PBEsol run on rhombohedral Zr2VMo2 in R-3m, rhombohedral finished: formation energy per atom = 0.08 eV atom⁻¹
RPA@r²SCAN run on Rb2TlKH4 in Cmmm finished: formation energy per atom = -0.06 eV atom⁻¹
MACE-MPA-0 (machine-learned potential) run on orthorhombic ordered Al2Zr0.5Ti0.5O5 in Amm2, orthorhombic finished: formation energy per atom = -3.20 eV atom⁻¹
HSE06 run on trigonal ScZrSnN in P-3m1, trigonal finished: formation energy per atom = -1.29 eV atom⁻¹
WC run on cubic Nb2Ru6B in Fm-3m, cubic finished: formation energy per atom = -0.29 eV atom⁻¹
PET-MAD-S 1.6 (machine-learned potential) run on orthorhombic PbCd4Se5 in Imm2, orthorhombic finished: formation energy per atom = -0.68 eV atom⁻¹
optB88-vdW run on tetragonal Ti3NbW2Al2 in I4mm, tetragonal (remark: doubtful: it includes the strain energy of another functional's geometry) finished: formation energy per atom = -0.27 eV atom⁻¹
HSE06 run on cubic ordered Cd0.75Hg0.25S in P-43m, cubic finished: formation energy per atom = -0.65 eV atom⁻¹
LDA run on tetragonal HfV2WO10 in P4, tetragonal (remark: doubtful: it includes the strain energy of another functional's geometry) finished: formation energy per atom = -2.80 eV atom⁻¹
PET-OMat-S (machine-learned potential) run on Y4PSb3 in Cmmm finished: formation energy per atom = -1.25 eV atom⁻¹
PBEsol run on La2Ta3NbRu6 in I4mm finished: formation energy per atom = -0.27 eV atom⁻¹
PBEsol run on In4NP2As in R3m finished: formation energy per atom = -0.01 eV atom⁻¹
PBEsol run on trigonal CdZn2S2Te in P3m1, trigonal finished: formation energy per atom = -0.57 eV atom⁻¹
MACE-MPA-0 (machine-learned potential) run on CaGe2Ir2 in I4/mmm finished: formation energy per atom = -0.48 eV atom⁻¹
PBEsol run on TaNbW6 in P4/mmm finished: formation energy per atom = -0.08 eV atom⁻¹
MACE-MPA-0 (machine-learned potential) run on tetragonal Sb4GaNAs4 in I-4, tetragonal (remark: doubtful: it relaxed to a cell whose proportions differ from the given one's by over 8%) finished: formation energy per atom = 0.20 eV atom⁻¹
RPA@r²SCAN run on tetragonal AlB3N4 in P-4m2, tetragonal finished: formation energy per atom = -1.13 eV atom⁻¹
PBEsol run on orthorhombic MoBiAs in Cmc2_1, orthorhombic finished: formation energy per atom = 0.18 eV atom⁻¹
rVV10 run on orthorhombic GeSi3C3Sn in Pmm2, orthorhombic finished: formation energy per atom = 0.13 eV atom⁻¹
SCAN run on tetragonal VFe4 in I4/mmm, tetragonal (remark: doubtful: it includes the strain energy of another functional's geometry) finished: formation energy per atom = -0.13 eV atom⁻¹
SCAN run on trigonal TlCdRhI6 in P312, trigonal (remark: doubtful: it includes the strain energy of another functional's geometry) finished: formation energy per atom = -0.65 eV atom⁻¹
optB88-vdW run on In5AlAs6 in P3m1 (remark: doubtful: it includes the strain energy of another functional's geometry) finished: formation energy per atom = -0.27 eV atom⁻¹
PET-OMat-S (machine-learned potential) run on Zr4Ta4SiGe3 in I4mm finished: formation energy per atom = -0.65 eV atom⁻¹
PBEsol run on tetragonal YScOSe2 in P4/nmm, tetragonal finished: formation energy per atom = -2.39 eV atom⁻¹